DFT results

Q: What does HSE06 on r2SCAN geometries give for an O atom (bonded to 4 Zn; 3.01 Å from the defect) at interstitial H (charge -1; as H on metal; nearest metals Zn at 1.7 Å, Zn at 1.8 Å, Zn at 2.8 Å, Zn at 3.1 Å and In at 3.5 Å) in In-Zn-O in the amorphous phase (In:Zn at. ratio 1:1) (remark: such values missed their lab check; a learned potential made the glass; usually not the lowest form at this charge)?
A: The ¹⁷O quadrupole coupling constant (C_Q) is 2.66 MHz.